Simulation summary

single adsorbed Ru atom on Ru(0001) surface-alloyed with In to 25% of the top layer by transition-state theory on RPBE with PBEsol's prefactor (remark: not checked against measurements; the added element's arrangement is assumed) => site-to-site jump frequency per path along the easiest direction at 25 °C 5.1e-10 s⁻¹, site-to-site jump frequency per path along the easiest direction at 100 °C 1.2e-05 s⁻¹, site-to-site jump frequency per path along the easiest direction at 250 °C 1.2 s⁻¹, site-to-site jump frequency per path along the easiest direction at 400 °C 730 s⁻¹